- CuAlTe2 in Pm: HSE06 + SOC σ/τ in the direction of maximum conductivity at zero doping and T = 600 K 1.5e-05 ×10¹⁸ per Ω m s, σ/τ in the direction of maximum conductivity at zero doping and T = 900 K 0.0021 ×10¹⁸ per Ω m s, second-largest principal value of intrinsic σ/τ at 600 K 1.1e-05 ×10¹⁸ per Ω m s, second-largest principal value of intrinsic σ/τ at 900 K 0.0017 ×10¹⁸ per Ω m s, σ3/τ (undoped, 600 K) 7.2e-06 ×10¹⁸ per Ω m s, σ3/τ (undoped, 900 K) 0.0011 ×10¹⁸ per Ω m s
- La6Ge3S14 in P3, No. 143: r2SCAN + SOC undoped conductivity σ along lattice vector a divided by scattering time τ at 900 K 0.00039 ×10¹⁸ per Ω m s, intrinsic c-axis conductivity per unit relaxation time (σc/τ) at T = 900 K 0.0012 ×10¹⁸ per Ω m s
- chalcopyrite ZnGeAs2 in I-42d: r2SCAN + SOC (remark: The undoped crystal's own electrons and holes change the coefficient by 10 μV/K or more up to 10¹⁹ per cm³ at 900 K, and the second set's often at heavier doping and lower temperature too. Those values hang on the gap, and on giving electrons and holes the same relaxation time. r2SCAN usually makes a gap too narrow. HSE06 gives these bands a gap of 0.96 eV) 300 K conductivity-to-relaxation-time ratio (undoped) 2.4e-05 ×10¹⁸ per Ω m s, 600 K conductivity-to-relaxation-time ratio (undoped) 0.013 ×10¹⁸ per Ω m s, 900 K conductivity-to-relaxation-time ratio (undoped) 0.15 ×10¹⁸ per Ω m s
- GaAs in P42/mnm, No. 136: HSE06 + SOC undoped conductivity σ along lattice vector a divided by scattering time τ at 600 K 2.6e-05 ×10¹⁸ per Ω m s, undoped conductivity σ along lattice vector a divided by scattering time τ at 900 K 0.0028 ×10¹⁸ per Ω m s, intrinsic c-axis conductivity per unit relaxation time (σc/τ) at T = 600 K 1.5e-05 ×10¹⁸ per Ω m s, intrinsic c-axis conductivity per unit relaxation time (σc/τ) at T = 900 K 0.0018 ×10¹⁸ per Ω m s